{"compound": "aluminum nitride", "system": "complex of Y incorporated on the Al sublattice and Y incorporated on the Al sublattice, charge -1, spin 1/2, about Cs symmetry, nucleus: N with 4 Al at 1.87 to 1.94 Å, 3.64 Å from the atom with the most spin", "method": "r2SCAN on HSE06 geometries", "remark": "the sign means little, as η is near 1", "CQ(¹⁴N) [MHz]": 0.16}